According to HSE06-D3(BJ)//r²SCAN+rVV10, the reaction SiH3* + H* → SiH2* + H2(g) (elimination from an adsorbed fragment; the group's H leaves with the other site's H) at the two atoms of one dimer (Ge-SiH3 and Ge-H) on H/Ge(001)-(2×1), H-covered everywhere but the reaction site (2.56 nm² surface cell) (remark: not checked against measurements; a spin crossing wasn't calculated; the path's product lies well above the lowest) has a reverse barrier from the adsorbed products of 0.11 eV. According to r²SCAN+rVV10, the reaction OMe* + H* → MeOH (ligand's removal by adsorbed hydrogen; following MeOH → OMe* + H*) on bare W(110) (1.13 nm² cell) has a TS distance between the H and O atoms that become bonded of 1.17 Å, a TS bond length r(H–W), shortest of 3 bonds broken in the reaction of 2.31 Å, a TS bond length r(H–W), longest of 3 bonds broken in the reaction of 4.28 Å, a TS bond length r(O–W), shortest of 3 bonds broken in the reaction of 2.26 Å, a TS bond length r(O–W), longest of 3 bonds broken in the reaction of 3.52 Å and a ν_i(TS), lower bound of 1113 1/cm. At the harmonic transition-state theory on rev-vdW-DF2 level, the reaction P(CH3)3* → P(CH3)2* + CH3* on Al-terminated θ-CuAl2(001) (remark: this method missed its lab check on barriers) shows a log10(k_f/s⁻¹) at 200 °C of -3.1, a log10(k_f/s⁻¹) at 300 °C of -0.2, a log10(k_f/s⁻¹) at 400 °C of 1.8, a log10 of the reverse rate constant in s⁻¹ at 300 °C, per site at unit coverages of -3.1 and a log10 of the reactive sticking coefficient at 300 °C of -6.6. At the rev-vdW-DF2 level, the reaction Ni(iPr-dad)2(g) + 2 SiH3CH3(g) → NiSi2(s) + iPr-dad(g) + 5/3 CH3CHCH2(g) + CH2CCH2(g) + 2 HCN(g) + 6 H2(g) (iPr-dad: 1,4-diisopropyl-1,4-diazabutadiene) (remark: this method missed its lab check, putting depositions too far uphill) shows an electronic energy of reaction of 6.46 eV, a Gibbs free energy of reaction at 200 °C and 1 bar partial pressure of each gas of -0.63 eV, a Gibbs free energy of reaction at 300 °C and 1 bar partial pressure of each gas of -1.88 eV and a Gibbs free energy of reaction at 400 °C and 1 bar partial pressure of each gas of -3.14 eV.